{"formula": "Ni6CuAl", "sg": "P4/mmm", "xc": "r2SCAN+rVV10", "elongation of the equilibrium crystal shape": 1, "flatness of the minimum-surface-energy crystal shape": 1.01, "Wulff-shape surface energy Σγ_hkl A_hkl/ΣA_hkl [J m⁻²]": 2.478, "formation energy of a 5-nanometer particle [eV per atom]": 0.041, "particle sphericity from the Wulff construction": 0.94}
{"formula": "δ-Pd2Al3", "sg": "#164", "xc": "r2SCAN", "elongation of the equilibrium crystal shape": 1.08, "flatness of the minimum-surface-energy crystal shape": 1, "Wulff-shape surface energy Σγ_hkl A_hkl/ΣA_hkl [J m⁻²]": 1.46, "formation energy of a 5-nanometer particle [eV per atom]": -0.616, "particle sphericity from the Wulff construction": 0.92}
{"formula": "Ga1 Se3 Y4", "sg": "#221", "xc": "r2SCAN+rVV10", "elongation of the equilibrium crystal shape": 1, "flatness of the minimum-surface-energy crystal shape": 1, "surface area fraction of the dominant form on the equilibrium crystal shape [%]": 100, "Wulff-shape surface energy Σγ_hkl A_hkl/ΣA_hkl [J m⁻²]": 0.846, "formation energy of a 5-nanometer particle [eV per atom]": -1.596}
{"formula": "RbCu2In9", "sg": "P6/mmm", "xc": "r2SCAN+rVV10", "elongation of the equilibrium crystal shape": 1.1, "flatness of the minimum-surface-energy crystal shape": 1, "surface area fraction of the dominant form on the equilibrium crystal shape [%]": 42, "Wulff-shape surface energy Σγ_hkl A_hkl/ΣA_hkl [J m⁻²]": 0.51, "formation energy of a 5-nanometer particle [eV per atom]": 0.019, "particle sphericity from the Wulff construction": 0.95}
{"formula": "Mo1 Pd3", "sg": "#166", "xc": "r2SCAN+rVV10", "elongation of the equilibrium crystal shape": 1, "flatness of the minimum-surface-energy crystal shape": 1.14, "surface area fraction of the dominant form on the equilibrium crystal shape [%]": 27, "Wulff-shape surface energy Σγ_hkl A_hkl/ΣA_hkl [J m⁻²]": 2.123, "formation energy of a 5-nanometer particle [eV per atom]": 0.219, "particle sphericity from the Wulff construction": 0.94}
{"formula": "Sc3 Te1", "sg": "#63", "xc": "r2SCAN+rVV10", "elongation of the equilibrium crystal shape": 1.04, "flatness of the minimum-surface-energy crystal shape": 1.07, "surface area fraction of the dominant form on the equilibrium crystal shape [%]": 36, "Wulff-shape surface energy Σγ_hkl A_hkl/ΣA_hkl [J m⁻²]": 1.152, "formation energy of a 5-nanometer particle [eV per atom]": -0.485, "particle sphericity from the Wulff construction": 0.95}
{"formula": "stannite Cu2ZnGeSe4", "xc": "r2SCAN+rVV10", "elongation of the equilibrium crystal shape": 1, "flatness of the minimum-surface-energy crystal shape": 1.16, "Wulff-shape surface energy Σγ_hkl A_hkl/ΣA_hkl [J m⁻²]": 0.598, "formation energy of a 5-nanometer particle [eV per atom]": -0.318, "particle sphericity from the Wulff construction": 0.95}
{"formula": "Er2Tl3In3", "sg": "Pmmm", "xc": "r2SCAN+rVV10", "elongation of the equilibrium crystal shape": 1.02, "flatness of the minimum-surface-energy crystal shape": 1, "Wulff-shape surface energy Σγ_hkl A_hkl/ΣA_hkl [J m⁻²]": 0.89, "formation energy of a 5-nanometer particle [eV per atom]": -0.216, "particle sphericity from the Wulff construction": 0.94}
{"formula": "Mg1 O4 Sn1 Zn1", "sg": "#74", "xc": "r2SCAN", "elongation of the equilibrium crystal shape": 1.028, "flatness of the minimum-surface-energy crystal shape": 1.24, "surface area fraction of the dominant form on the equilibrium crystal shape [%]": 32, "Wulff-shape surface energy Σγ_hkl A_hkl/ΣA_hkl [J m⁻²]": 1.43, "formation energy of a 5-nanometer particle [eV per atom]": -1.998, "particle sphericity from the Wulff construction": 0.92}
{"formula": "Ba1 Hg1 Mg11", "sg": "#12", "xc": "r2SCAN+rVV10", "elongation of the equilibrium crystal shape": 1.01, "flatness of the minimum-surface-energy crystal shape": 1.054, "surface area fraction of the dominant form on the equilibrium crystal shape [%]": 15, "Wulff-shape surface energy Σγ_hkl A_hkl/ΣA_hkl [J m⁻²]": 0.83, "formation energy of a 5-nanometer particle [eV per atom]": 0.055, "particle sphericity from the Wulff construction": 0.97}
{"formula": "Se1 Sn3 Te2", "sg": "#164", "xc": "r2SCAN+rVV10", "elongation of the equilibrium crystal shape": 1.04, "flatness of the minimum-surface-energy crystal shape": 1, "surface area fraction of the dominant form on the equilibrium crystal shape [%]": 34, "Wulff-shape surface energy Σγ_hkl A_hkl/ΣA_hkl [J m⁻²]": 0.35, "formation energy of a 5-nanometer particle [eV per atom]": -0.246, "particle sphericity from the Wulff construction": 0.96}
{"formula": "P1 Ti1 Y1", "sg": "#129", "xc": "r2SCAN+rVV10", "elongation of the equilibrium crystal shape": 1, "flatness of the minimum-surface-energy crystal shape": 1.377, "surface area fraction of the dominant form on the equilibrium crystal shape [%]": 27, "Wulff-shape surface energy Σγ_hkl A_hkl/ΣA_hkl [J m⁻²]": 1.60, "formation energy of a 5-nanometer particle [eV per atom]": -1.013, "particle sphericity from the Wulff construction": 0.94}
{"formula": "B2 Ir5 Sc2 Ti1", "sg": "#127", "xc": "r2SCAN", "elongation of the equilibrium crystal shape": 1, "flatness of the minimum-surface-energy crystal shape": 1.13, "surface area fraction of the dominant form on the equilibrium crystal shape [%]": 45, "Wulff-shape surface energy Σγ_hkl A_hkl/ΣA_hkl [J m⁻²]": 2.42, "formation energy of a 5-nanometer particle [eV per atom]": -0.717, "particle sphericity from the Wulff construction": 0.96}
{"formula": "Al3 Ru1 Sc2", "sg": "#194", "xc": "r2SCAN", "elongation of the equilibrium crystal shape": 1.26, "flatness of the minimum-surface-energy crystal shape": 1, "surface area fraction of the dominant form on the equilibrium crystal shape [%]": 36, "Wulff-shape surface energy Σγ_hkl A_hkl/ΣA_hkl [J m⁻²]": 1.67, "formation energy of a 5-nanometer particle [eV per atom]": -0.474, "particle sphericity from the Wulff construction": 0.96}
{"formula": "anti-K2NiF4-type Ca4As2O", "xc": "r2SCAN", "elongation of the equilibrium crystal shape": 1, "flatness of the minimum-surface-energy crystal shape": 1.14, "surface area fraction of the dominant form on the equilibrium crystal shape [%]": 39, "Wulff-shape surface energy Σγ_hkl A_hkl/ΣA_hkl [J m⁻²]": 0.76, "formation energy of a 5-nanometer particle [eV per atom]": -1.810, "particle sphericity from the Wulff construction": 0.89}
{"formula": "Hf2ZrSi2", "sg": "P4/mbm", "xc": "r2SCAN", "elongation of the equilibrium crystal shape": 1, "flatness of the minimum-surface-energy crystal shape": 1.03, "surface area fraction of the dominant form on the equilibrium crystal shape [%]": 45.3, "Wulff-shape surface energy Σγ_hkl A_hkl/ΣA_hkl [J m⁻²]": 2.10, "formation energy of a 5-nanometer particle [eV per atom]": -0.555, "particle sphericity from the Wulff construction": 0.96}
{"formula": "Cu4 La1 Zn2", "sg": "#139", "xc": "r2SCAN+rVV10", "elongation of the equilibrium crystal shape": 1, "flatness of the minimum-surface-energy crystal shape": 1.025, "surface area fraction of the dominant form on the equilibrium crystal shape [%]": 26, "Wulff-shape surface energy Σγ_hkl A_hkl/ΣA_hkl [J m⁻²]": 1.51, "formation energy of a 5-nanometer particle [eV per atom]": -0.024, "particle sphericity from the Wulff construction": 0.98}
{"formula": "Pr2 Pt4 Zn3", "sg": "#64", "xc": "r2SCAN+rVV10", "elongation of the equilibrium crystal shape": 1.01, "flatness of the minimum-surface-energy crystal shape": 1.08, "surface area fraction of the dominant form on the equilibrium crystal shape [%]": 28, "Wulff-shape surface energy Σγ_hkl A_hkl/ΣA_hkl [J m⁻²]": 1.53, "formation energy of a 5-nanometer particle [eV per atom]": -0.680, "particle sphericity from the Wulff construction": 0.97}
{"formula": "antiperovskite Ce3AlN", "sg": "Pm-3m", "xc": "r2SCAN", "elongation of the equilibrium crystal shape": 1, "flatness of the minimum-surface-energy crystal shape": 1, "surface area fraction of the dominant form on the equilibrium crystal shape [%]": 56, "Wulff-shape surface energy Σγ_hkl A_hkl/ΣA_hkl [J m⁻²]": 1.062, "formation energy of a 5-nanometer particle [eV per atom]": -0.675, "particle sphericity from the Wulff construction": 0.93}
{"formula": "pyrite-type CdSe2", "sg": "#205", "xc": "r2SCAN+rVV10", "elongation of the equilibrium crystal shape": 1, "flatness of the minimum-surface-energy crystal shape": 1, "surface area fraction of the dominant form on the equilibrium crystal shape [%]": 72, "Wulff-shape surface energy Σγ_hkl A_hkl/ΣA_hkl [J m⁻²]": 0.446, "formation energy of a 5-nanometer particle [eV per atom]": -0.375}
{"formula": "N8 Zr7", "sg": "#2", "xc": "r2SCAN", "elongation of the equilibrium crystal shape": 1.01, "flatness of the minimum-surface-energy crystal shape": 1.04, "surface area fraction of the dominant form on the equilibrium crystal shape [%]": 30.4, "Wulff-shape surface energy Σγ_hkl A_hkl/ΣA_hkl [J m⁻²]": 1.47, "formation energy of a 5-nanometer particle [eV per atom]": -1.716, "particle sphericity from the Wulff construction": 0.83}
{"formula": "N2 Sn3 Sr9", "sg": "#164", "xc": "r2SCAN+rVV10", "elongation of the equilibrium crystal shape": 1, "flatness of the minimum-surface-energy crystal shape": 1.121, "surface area fraction of the dominant form on the equilibrium crystal shape [%]": 29, "Wulff-shape surface energy Σγ_hkl A_hkl/ΣA_hkl [J m⁻²]": 0.70, "formation energy of a 5-nanometer particle [eV per atom]": -0.657, "particle sphericity from the Wulff construction": 0.94}
{"formula": "FeB-type ZrGe", "xc": "r2SCAN", "elongation of the equilibrium crystal shape": 1.13, "flatness of the minimum-surface-energy crystal shape": 1.007, "surface area fraction of the dominant form on the equilibrium crystal shape [%]": 45, "Wulff-shape surface energy Σγ_hkl A_hkl/ΣA_hkl [J m⁻²]": 1.37, "formation energy of a 5-nanometer particle [eV per atom]": -0.660, "particle sphericity from the Wulff construction": 0.90}
{"formula": "Cu2 Hg1 S4 Si1", "sg": "#121", "xc": "r2SCAN+rVV10", "elongation of the equilibrium crystal shape": 1, "flatness of the minimum-surface-energy crystal shape": 1.21, "surface area fraction of the dominant form on the equilibrium crystal shape [%]": 48, "Wulff-shape surface energy Σγ_hkl A_hkl/ΣA_hkl [J m⁻²]": 0.626, "formation energy of a 5-nanometer particle [eV per atom]": -0.403, "particle sphericity from the Wulff construction": 0.94}
{"formula": "ScPt2In2", "sg": "Pmmn", "xc": "r2SCAN+rVV10", "elongation of the equilibrium crystal shape": 1, "flatness of the minimum-surface-energy crystal shape": 1.01, "Wulff-shape surface energy Σγ_hkl A_hkl/ΣA_hkl [J m⁻²]": 1.38, "formation energy of a 5-nanometer particle [eV per atom]": -0.657, "particle sphericity from the Wulff construction": 0.95}
{"formula": "Ag3 Ca2 Ga1", "sg": "#8", "xc": "r2SCAN", "elongation of the equilibrium crystal shape": 1.12, "flatness of the minimum-surface-energy crystal shape": 1.13, "Wulff-shape surface energy Σγ_hkl A_hkl/ΣA_hkl [J m⁻²]": 0.794, "formation energy of a 5-nanometer particle [eV per atom]": -0.206, "particle sphericity from the Wulff construction": 0.94}
{"formula": "Ba1 Li1 Mg11", "sg": "#12", "xc": "r2SCAN+rVV10", "elongation of the equilibrium crystal shape": 1.02, "flatness of the minimum-surface-energy crystal shape": 1.087, "surface area fraction of the dominant form on the equilibrium crystal shape [%]": 15, "Wulff-shape surface energy Σγ_hkl A_hkl/ΣA_hkl [J m⁻²]": 0.79, "formation energy of a 5-nanometer particle [eV per atom]": 0.108, "particle sphericity from the Wulff construction": 0.97}
{"formula": "Co7 Fe1", "sg": "#187", "xc": "r2SCAN", "elongation of the equilibrium crystal shape": 1.04, "flatness of the minimum-surface-energy crystal shape": 1, "Wulff-shape surface energy Σγ_hkl A_hkl/ΣA_hkl [J m⁻²]": 2.29, "formation energy of a 5-nanometer particle [eV per atom]": 0.241, "particle sphericity from the Wulff construction": 0.96, "contribution of {0001} to the surface area of the equilibrium crystal shape (ECS) [%]": 12}
{"formula": "In3 Lu5", "sg": "#193", "xc": "r2SCAN+rVV10", "elongation of the equilibrium crystal shape": 1, "flatness of the minimum-surface-energy crystal shape": 1.17, "surface area fraction of the dominant form on the equilibrium crystal shape [%]": 24, "Wulff-shape surface energy Σγ_hkl A_hkl/ΣA_hkl [J m⁻²]": 1.354, "formation energy of a 5-nanometer particle [eV per atom]": -0.179, "particle sphericity from the Wulff construction": 0.97}
{"formula": "Ag2 Cd1 Se2 Sn1 Te2", "sg": "#42", "xc": "r2SCAN+rVV10", "elongation of the equilibrium crystal shape": 1.02, "flatness of the minimum-surface-energy crystal shape": 1.266, "surface area fraction of the dominant form on the equilibrium crystal shape [%]": 22, "Wulff-shape surface energy Σγ_hkl A_hkl/ΣA_hkl [J m⁻²]": 0.42, "formation energy of a 5-nanometer particle [eV per atom]": -0.190, "particle sphericity from the Wulff construction": 0.95}
{"formula": "As2 Hg1 Sn1", "sg": "#122", "xc": "r2SCAN+rVV10", "elongation of the equilibrium crystal shape": 1.03, "flatness of the minimum-surface-energy crystal shape": 1, "Wulff-shape surface energy Σγ_hkl A_hkl/ΣA_hkl [J m⁻²]": 0.574, "formation energy of a 5-nanometer particle [eV per atom]": 0.091, "particle sphericity from the Wulff construction": 0.96}
{"formula": "Ge1 Hf3 O8", "sg": "#121", "xc": "r2SCAN", "elongation of the equilibrium crystal shape": 1, "flatness of the minimum-surface-energy crystal shape": 1.14, "Wulff-shape surface energy Σγ_hkl A_hkl/ΣA_hkl [J m⁻²]": 1.56, "formation energy of a 5-nanometer particle [eV per atom]": -3.169, "particle sphericity from the Wulff construction": 0.947}